DFT results

When MnS₆F₂ in C2/m (-3.6% biaxial (010) strain at constant perpendicular cell length) is calculated with r2SCAN+SOC, the net magnetization is 0.56 μB/atom.
When HMnOI in Pmc21 is calculated with DSH, the theoretical bandgap energy is 2.67 eV.
When Hf₃TiO₈ in Cmmm (in the unit cell of Hf₃ZrO₈) is calculated with GGA-PBEsol, the me* is 1.41 m₀.
When LaCo2SiN in Cmcm (on the lattice of LaMn2SiN) is calculated with r²SCAN, the mean distance to the closest neighbouring atom is 2.195 Å and the mean first-shell distance ⟨R⟩ for the Co site is 1.928 Å.
We ran LDA on TaVCo₂ in P2₁/m (under 12 GPa) and found that its DOS near EF (about ±0.2 eV) is 0.868 states/eV per atom.
We ran PET-OMat-S (machine-learned potential) on ZnSiO₃ in Ibam (uniaxial [001] strain of +2%) and found that its E_strain is 3.052 meV/atom and its axial stress under uniaxial loading (tensile positive) is 3.434 GPa.
We ran r²SCAN on Cd4Mg3S2Se5 in R3m and found that its E_f is -1.02 eV per atom.
We ran HSE on Cs₆TeSO₈F₂ in F4̄3m and found that its theoretical smallest valence-to-conduction band gap at the same k-point is 4.161 eV.
We ran PBEsol+DMFT on CaMg3La2Ni4 in C222 (on the lattice of CaMg3La2Pt4) and found that its largest long-lived d-shell local moment in the paramagnetic state is 0.064 Bohr magnetons, its largest instantaneous d-electron local moment is 0.955 Bohr magnetons and its mass enhancement factor is 1.218.
We ran GFN1-xTB (tight binding) on SnGeSi₈ in Imm2 (uniaxial [001] strain of -1%) and found that its E_strain is 0.544 meV/atom and its axial stress under uniaxial loading (tensile positive) is -0.742 GPa.
When SiH₈ in I4̄m2 (under 1 GPa) is calculated with r2SCAN+D3(BJ), the theoretical smallest valence-to-conduction band gap at the same k-point is 7.559 eV.
When C₈H₇BrO₂ in P1̄ (under 6 GPa) is calculated with rVV10 (remark: without LO-TO splitting), the highest Γ-point phonon frequency is 3183 cm^-1.